DFT results

[HSE06+rVV10 on r2SCAN+rVV10 geometries] single Pd atom on freestanding 1T-HfSe₂ monolayer with two Se vacancies at nearest sites on opposite faces (remark: the same calculation in r2SCAN+rVV10 missed its lab check; the empty opening is metastable): maximum binding energy over all sites, relative to the free atom (positive = bound) = 4.95 eV, penetration transition-state energy vs. free atom = -3.98 eV, energy of the most strongly bound site measured from the adatom state on the pristine sheet = -1.70 eV, energy relative to an adatom on the pristine sheet at the transition state for passing through = -0.73 eV
[RPBE on rescaled r2SCAN geometries] cubic Al (aluminum) (#225), F-H pair (F off-centre on a vacant Al site and interstitial H), pair at 2.56 Å in a cell of 108 lattice sites, no bridging host atoms, 3 Al in the first shell of F, 3 in that of H (remark: not checked against measurements; takes r2SCAN's k-mesh correction, which is too large for this functional; may include binding to the vacancy beside F; the interaction reaches far, so further shells and periodic images may matter): pair binding energy (positive when binding is favorable) = 0.377 eV
[HSE06+rVV10 on r2SCAN+rVV10 geometries] lone lithium adatom on suspended monolayer graphene with a single C vacancy whose 3 bordering atoms are all nitrogen substitutionals (remark: the same calculation in r2SCAN+rVV10 missed its lab check): maximum binding energy over all sites, relative to the free atom (positive = bound) = 4.90 eV, penetration transition-state energy vs. free atom = -3.96 eV, energy of the most strongly bound site measured from the adatom state on the pristine sheet = -3.58 eV, energy relative to an adatom on the pristine sheet at the transition state for passing through = -2.64 eV
[rev-vdW-DF2 on r2SCAN+rVV10 geometries] one Ir atom on free-standing monolayer 1H-MoS2 with two S vacancies, one in each face and as close as they can be, at 4% biaxial tension (remark: the same calculation in r2SCAN+rVV10 missed its lab check): maximum binding energy over all sites, relative to the free atom (positive = bound) = 7.01 eV, penetration transition-state energy vs. free atom = -6.62 eV, energy of the most strongly bound site measured from the adatom state on the pristine sheet = -3.28 eV, energy relative to an adatom on the pristine sheet at the transition state for passing through = -2.89 eV